Computed values

- Si (Fd-3m), Pb dopant on the Si lattice site at the positive (interstitial) Frank partial, Burgers vector 1/3⟨111⟩, line along ⟨110⟩, fault plane (111), core structure: 5/7 ring, with every atom fourfold, one defect per 15.4 Å of line: HSE06 on r2SCAN geometries (remark: the same calculation in r2SCAN missed its lab check) E<sub>b</sub> to the dislocation (q = 0, E<sub>b</sub> > 0 attractive) 0.86 eV